Simulation summary

Task: estimate the rev-vdW-DF2 result for TaF5 adsorbed on Si-terminated TaSi2(10-12) precovered with 7.9 Cl per nm² (1.53 nm² cell) (remark: the surface itself rearranges; the layer rearranges into a lower form than its reference; may include a further rebuilding of the surface).
Answer: net Bader charge on the adsorbate -0.12 e, work function change on adsorption 0.38 eV and highest harmonic wavenumber of the adsorbate 695 cm-1

Task: estimate the r2SCAN+rVV10 result for BCl3/SrO-terminated tetragonal SrTiO3(001) (clean) (undissociated, 0.83 molecules/nm²) (remark: the real surface's reconstruction is left out).
Answer: net Bader charge on the adsorbate -0.10 e and vacuum level shift on adsorption 1.60 eV

Q: What does rev-vdW-DF2 give for Al(Me-amd)(CH3) adsorbed on Al/Cu-terminated η2-CuAl(001) (axes b < c < a) (Me-amd: N,N'-dimethylacetamidinate)?
A: The net Bader charge on the adsorbate is -0.98 e, the work function change on adsorption (one adsorbate per 1.23 nm²) is -0.44 eV and the highest harmonic wavenumber of the adsorbate is 3008 cm-1.

Q: What does rev-vdW-DF2 give for CH on the Sc/Si-terminated ScSi(010) surface (c < a < b setting)?
A: The net Bader charge on the adsorbate is -1.71 e, the work function change on adsorption (one adsorbate per 1.16 nm²) is 0.14 eV and the highest harmonic wavenumber of the adsorbate is 2886 cm-1.